crystal	symmetry	functional	result
Bi₄H₂OSr₈	I4/mmm	HSE	computed min. direct gap 1.52 eV; computed electronic band gap E_g with SOC included 0.97 eV; computed minimum direct band gap with spin-orbit coupling 0.99 eV
Mg5PdIn4	P4/mmm	r²SCAN	reflectance trough wavelength 440 nm; reflectance at the dip 77 %
K₂N₂Se	C2/c	r²SCAN+rVV10	smallest nitrogen–nitrogen separation d_min 1.11 angstrom; first-neighbor distance r(K–N) 2.85 angstrom; first-neighbor distance r(K–Se) 3.36 angstrom
Na4CeNp3N8	R-3m	r²SCAN	magnetic moment per atom 0.31 Bohr magnetons per atom
Ge₂Nb₅Sb	I4/mcm	r²SCAN	DOS at E_F with SOC 0.52 per eV per atom
Cu₂Pt	C2/m	r²SCAN	ΔH_f -0.15 eV atom⁻¹
BaSe₃Zr	Pnma	r²SCAN+rVV10	electron density-of-states effective mass 0.90 m₀; effective density of states in the conduction band at 300 K 2.1e+19 per cm³; splitting between the lowest and second-lowest conduction bands 0.02 eV; effective mass of a hole (m*_h) 0.61 m₀; m_dh* 0.68 m₀; effective density of states for holes at T = 300 K 1.4e+19 per cm³
KPbScBr6	P-31c	r²SCAN + SOC	valence-band spin splitting Δ_v 0.00 meV; valence-band spin-splitting strength α_v 0.00 eV Å; conduction-band spin splitting 0.00 meV; spin-splitting strength α in the conduction band 0.00 eV Å
Sc2ZrAuN	P4/mmm	r²SCAN	unscreened Drude plasma energy 2.89 eV; minimum unscreened plasma energy over polarizations 2.82 eV; lowest plasmon energy 13.08 eV; solar absorptance of an opaque sample 53 %; T_lum (film thickness 10 nm) 23 %; width of the hyperbolic frequency range 0.00 eV
As₄CrMo	Cm	r²SCAN	elastic stiffness constant C46 9.1 GPa
Ba2YUS6	P21/c	r²SCAN+rVV10	ΔH_f -2.23 eV atom⁻¹
Au₂Ga₂HfZr	P6̄m2	r²SCAN	first-neighbor distance r(Au–Ga) 2.56 angstrom; first-neighbor distance r(Hf–Ga) 2.87 angstrom; first-neighbor distance r(Zr–Au) 2.90 angstrom
CaAg4Al2	I4/mmm	r²SCAN	shear modulus G 30.2 GPa; tensile modulus 81.3 GPa; Poisson ratio 0.34; D_calc 6.73 g/cm3; bulk modulus under hydrostatic loading 87.0 GPa; universal anisotropy factor A_U 0.76
MoPt5	Cmmm	r²SCAN	molybdenum 4d occupation number per atom 5.1; occupied Mo 4d band center relative to the Fermi level -3.57 eV; platinum 5d occupation number per atom 8.9; occupied Pt 5d band center relative to the Fermi level -3.80 eV
AgBr₄I	C2/c	r²SCAN+rVV10	cell volume per atom 32.6 Å^3/atom
AlGa₄IrSc	P4/mmm	r²SCAN	scandium electric field gradient (V_zz) -0.67 ×10²¹ V/m²; asymmetry parameter of the electric field gradient at Sc 0.00; magnitude of e²qQ/h at the Sc site 3.54 MHz; highest NQR transition frequency for Sc 0.758 MHz; gallium electric field gradient (V_zz) 12.6 ×10²¹ V/m²; asymmetry parameter of the electric field gradient at Ga 0.45